Simulation summary

## Mg3Zr3Sc in Cmcm
DFT-PBEsol results
near-Fermi-level density of states (DOS, window half-width ≈ 0.4 eV): 0.783 states/eV per atom
mixing energy relative to Mg3Zr4 and Mg3Sc4 in the I4/mmm structure: -7.683 meV per atom

## LaCoPbGeSi in Imm2
DFT-r2SCAN results
near-Fermi-level density of states (DOS, window half-width ≈ 0.4 eV): 0.393 states/eV per atom
arithmetic mean of the Voigt and Reuss shear moduli: 45.26 GPa
E_Hill: 115.6 GPa
mixing energy relative to LaCoGe2Si and LaCoPb2Si in the I4mm structure: 45.6 meV per atom
Poisson's ratio (Voigt–Reuss–Hill average): 0.277
longitudinal wave velocity of the polycrystalline aggregate: 4.242 km/s

## tetragonal Pt3Al in P4/mbm, substitutional Zr on the Al site (Zr_Al), site fraction 1/8
vdW-DF-C09 results
near-Fermi-level density of states (DOS, window half-width ≈ 0.4 eV): 0.563 states/eV per atom

## Hf2Pd9Sn in P4/mmm, Au substituting for Pd (site 1 of 4), 1 in 18
DFT-r2SCAN results
near-Fermi-level density of states (DOS, window half-width ≈ 0.4 eV): 0.241 states/eV per atom

## Hf5IrGa2 in Fmmm, neutral Hf-site vacancy (V_Hf) (6-fold site), supercell size: 32 atoms
DFT-HSE06 results
near-Fermi-level density of states (DOS, window half-width ≈ 0.4 eV): 0.688 states/eV per atom

## V3PtS7Te in R3m
LAK results
near-Fermi-level density of states (DOS, window half-width ≈ 0.4 eV): 0.425 states/eV per atom
spin polarisation in the vicinity of the Fermi level: 53.35 %
maximum local spin moment: 1.318 μ_B

## Mn3FeB4 in Pm
DFT-r2SCAN results
near-Fermi-level density of states (DOS, window half-width ≈ 0.4 eV): 0.348 states/eV per atom
spin polarisation in the vicinity of the Fermi level: -2.99 %
arithmetic mean of the Voigt and Reuss shear moduli: 190.3 GPa
E_Hill: 450.8 GPa
maximum local spin moment: 2.347 μ_B
Poisson's ratio (Voigt–Reuss–Hill average): 0.184

## Mn2Fe2Pd3 in Imm2
DFT-HSE06 results
near-Fermi-level density of states (DOS, window half-width ≈ 0.4 eV): 0.318 states/eV per atom
spin polarisation in the vicinity of the Fermi level: -32.87 %
maximum local spin moment: 3.875 μ_B

## SrLa4 in I4/mmm, substitutional Ta on the Sr site (Ta_Sr), site fraction 1/5
DFT-r2SCAN results
near-Fermi-level density of states (DOS, window half-width ≈ 0.4 eV): 1.439 states/eV per atom

## K4FeOsRu2O12 in R3m
GAM results
remark: doubtful
near-Fermi-level density of states (DOS, window half-width ≈ 0.4 eV): 0.482 states/eV per atom
spin polarisation in the vicinity of the Fermi level: 12.24 %

## MnAl3 in I4/mmm, Zn substituting for Al (site 1 of 2), 1 in 27
HISS results
near-Fermi-level density of states (DOS, window half-width ≈ 0.4 eV): 0.335 states/eV per atom
spin polarisation in the vicinity of the Fermi level: -5.26 %
net spin magnetic moment per cell: 27.84 μ_B
maximum local spin moment: 3.749 μ_B

## Ba2Pt6GaGe in R-3m, neutral Pt vacancy, 30-atom cell
DFT-r2SCAN results
near-Fermi-level density of states (DOS, window half-width ≈ 0.4 eV): 0.353 states/eV per atom